DFT results

Crystal; System; Functional; Remark; Segregation energy at the most favorable segregation site, referenced to the lowest-energy bulk Ir site (negative means segregation is favorable) [eV]
hydrogen at a Σ7 (321)[-111] symmetrical tilt grain boundary in face-centered cubic iridium; 1.21 solute atoms per nm²; r2SCAN; this method missed its lab check; -0.75